First-principles data

| compound | case | functional | remark | result |
|---|---|---|---|---|
| Ir(CH2CHCHCH)Cp adsorbed on Ir(100) | - | r2SCAN+rVV10//rev-vdW-DF2 | the same calculation in rev-vdW-DF2 missed its lab check | E_form (ref. Ir(s), CH₄(g), H₂(g)) 7.45 eV |
| bilayer of ZrSSe (S-Zr-Se from the bottom) on ZrSSe (Se-Zr-S from the bottom) in AcB CaB stacking | stacking written from the bottom layer up, anion sites capitalized | HSE06 on r2SCAN+rVV10 geometries | not checked against measurements | theoretical band gap 1.43 eV |
| MFM capacitor at V = 0 (film: Pca21 HfO₂ (001), both electrodes: Mo (110)) | 8 cation planes thick, bcc Mo strained to fit the film, abrupt single-domain model, polarization counted from cubic fluorite, with 1/2 N added for each outermost cation at its top interface, polarized away from the top interface, planes counted from the interface that the polarization points away from | r2SCAN+rVV10 | not checked against measurements | local density of states at the Fermi energy in cation plane 1 0.054 per eV per cation; local density of states at the Fermi energy in cation plane 2 0.0031 per eV per cation; local density of states at the Fermi energy in cation plane 3 0.00018 per eV per cation; local density of states at the Fermi energy in cation plane 4 1.5e-05 per eV per cation; local density of states at the Fermi energy in cation plane 5 4.4e-05 per eV per cation; local density of states at the Fermi energy in cation plane 6 0.00064 per eV per cation |
| Al₂O₃ on (0001) GaN | interstitial H (charge +1; 2.6 Å into the amorphous Al2O3 from the interface at the Ga face (0001) of GaN; nearest its centre are H at 0.0 Å, O at 1.0 Å and Al at 2.3 Å) in a stack | PBEsol on HSE06 geometries | atoms' shifts narrowly missed their lab check; one small model of the interface; the glass has partly ordered | defect-induced O 1s core-level binding-energy shift without final-state effects, for an individual atom 2.6 Å from the defect centre 0.43 eV; defect-induced Al 2p core-level binding-energy shift without final-state effects, for an individual atom 2.7 Å from the defect centre 0.69 eV; defect-induced initial-state O 1s binding-energy shift averaged over 2 atoms 2.9 Å from the defect center (lower-valued of 2 site types at that distance) 0.36 eV; initial-state O 1s BE shift due to the defect for the atom with the higher of 2 distinct values 2.9 Å from its center 0.42 eV; defect-induced Al 2p core-level binding-energy shift without final-state effects, for an individual atom 3.0 Å from the defect centre 0.35 eV; defect-induced initial-state Al 2p binding-energy shift for one atom 3.2 Å from the defect center (lower-valued of 2 site types at that distance) 0.30 eV |